First-principles data

At the r²SCAN level, the (110) surface of Ti3RuPd4 (space group P4/mmm) (6.7 Å film) shows an average DOS within approximately ±0.2 eV of the Fermi level of 0.858 states/eV per atom.
At the PBEsol+DMFT level, Co substituting for Mn in Mn3Pt (space group Pm-3m) (1 in 24) shows a largest long-lived d-shell local moment in the paramagnetic state of 2.385 μB and a maximum equal-time d-shell moment of 2.955 μB.
At the rigid-ion Morse (force field) level, strontium zinc oxide (SrZn4O5) (space group No. 12) shows a Voigt–Reuss–Hill shear modulus of 66.66 GPa, an isotropic Young's modulus in the Voigt–Reuss–Hill (VRH) scheme of 165.8 GPa, a maximum zone-centre vibrational frequency of the computational cell of 722.4 cm^-1, a Poisson's ratio (Hill) of 0.243, a polycrystalline longitudinal elastic wave velocity vl of 5.513 km/s and a speed of sound (shear waves, polycrystal) of 3.212 km/s.
According to GGA-PBEsol, P substituting for As in In4N2AsSb (space group Pmm2) (1 in 4) has a ΔE_sub of -0.21 eV.
At the GGA-PBEsol level, Rh6Al6Si2Ge (space group No. 148) shows a polycrystalline longitudinal elastic wave velocity vl of 6.421 km/s, a speed of sound (shear waves, polycrystal) of 3.362 km/s and a θD from elastic constants of 455.3 K.
At the r²SCAN level, Vac_F⁰ (site 1 of 3) in indium chromium gallium fluoride (InCrGaF6) (space group No. 5) (27 atoms/cell) shows a calculated max. energy gap near EF of 0.812 eV and a calculated energy of the lowest unoccupied state relative to the highest occupied state of 0.812 eV.
At the MS-B86bl level, the (001) face of Y-Sc-Ir compound YScIr (space group No. 62) (12.8 Å thick layer) (remark: doubtful: it includes the strain energy of another functional's geometry) shows a surface energy of 1.15 J/m2.
At the GGA-PBEsol level, the (100) face of zirconium tantalum nitride (ZrTa2N) (space group No. 129) (4.9 Å thick layer) shows an average DOS within approximately ±0.2 eV of the Fermi level of 0.725 states/eV per atom.
According to HSE, the Co-Pt-Cu compound Co2PtCu2 (space group No. 71) (remark: doubtful: the cells may be in different spin or electronic states, so their differences needn't come from the stated change) has a net magnetization of 0.89 μB/atom.
At the r2SCAN+D3(BJ) level, vanadium tantalum oxide (VTaO4) (space group No. 14) (remark: doubtful: it includes the strain energy of another functional's geometry) shows a formation energy of -2.94 eV atom⁻¹.
According to SCAN+rVV10, Nb5Ni4P4 (space group P-1) has an average DOS within approximately ±0.4 eV of the Fermi level of 0.455 states/eV per atom.
According to r²SCAN, NbVSb4 (space group Cm) has an average DOS within approximately ±0.2 eV of the Fermi level of 0.189 states/eV per atom.
At the r²SCAN level, the (010) face of Au-Al compound Au2Al (space group No. 36) (8.9 Å thick layer) shows an electron work function of 4.70 eV.
According to HISS, Nb4W5 (space group I4/mmm) has a calculated electronic band gap of 0.00 eV.
According to B3LYP, SnGeSe2 (space group P21/c) has a calculated max. energy gap near EF of 1.842 eV and a calculated energy of the lowest unoccupied state relative to the highest occupied state of 1.842 eV.
According to GGA-PBEsol, Fe8Co2Si (space group C2/m) has a lowest Γ-point phonon frequency excluding acoustic modes (imaginary reported as negative) of 145.5 cm^-1.
According to LDA, Vac_S⁰ (site 2 of 3) in In2Ga2S5Se (space group No. 5) (30-atom host supercell, chemical potentials taken from the elemental phases) (remark: doubtful: it includes the strain energy of another functional's geometry) has a formation enthalpy of 2.91 eV.
According to HSE, Ru_Al in orthorhombic perovskite ScAlO3 (1-in-8 replacement) has a cell length a of 5.243 angstrom, a cell parameter along the b axis of 7.264 angstrom, a cell parameter along the c axis of 4.945 angstrom, an average nearest-neighbor distance at the 6-coordinate dopant site of 2.015 angstrom and a relative change in volume per atom of 1.812 %.
At the HSE level, Ag2AlGaSSe3 (space group P1) shows a calculated electronic band gap of 2.06 eV.
According to r2SCAN+D4, the (10-10) face of Cs-Rb-Au-Bi compound Cs3Rb2AuBi2 (space group No. 166) (5.5 Å thick layer) (remark: doubtful: the gap is so narrow that the bands may be crossed or inverted) has a calculated minimum direct energy gap of 0.054 eV.
According to LDA, the (11-20) face of Be-Hf compound Be2Hf (space group No. 191) (5.6 Å thick layer) (remark: doubtful: it includes the strain energy of another functional's geometry) has a surface energy of 2.73 J/m2.
According to HSE, Cs2Fe2TeI7 (space group No. 1) (long dopant–dopant distance) (remark: not the ground state) has a calculated max. energy gap near EF of 0.691 eV, a calculated energy of the lowest unoccupied state relative to the highest occupied state of 0.691 eV, a M_tot per cell of 18 μB and a maximum spin magnetic moment on a single atom of 3.841 μB.
At the WC level, potassium silver hydride (K3AgH4) (space group No. 44) shows a mean atomic volume of 19.1 Å3/atom.
At the TASK level, the (010) face of potassium palladium sulfide (K2PdS2) (space group No. 36) (22.9 Å thick layer) shows a calculated electronic band gap of 0.56 eV.